First-principles data

With rev-vdW-DF2, we obtain for Rh(CH<sub>3</sub>)(PF<sub>3</sub>)<sub>2</sub>/Rh(100) (remark: this method missed its lab check; a bond is so stretched that an adsorbate may be little more than its pieces) a formation energy with Rh(s), CH<sub>4</sub>(g), HF(g), PH<sub>3</sub>(g) and H<sub>2</sub>(g) as reference species of -5.11 eV. With rev-vdW-DF2, we obtain for C<sub>2</sub>H<sub>5</sub>/NiAl(100) (Al-terminated) (remark: this method missed its lab check) a formation energy (reference species: CH<sub>4</sub>(g), H<sub>2</sub>(g)) of 0.42 eV. With rev-vdW-DF2, we obtain for CHCCHCCH/Ir(100) (remark: this method missed its lab check) a formation energy (reference species: CH<sub>4</sub>(g), H<sub>2</sub>(g)) of 4.13 eV.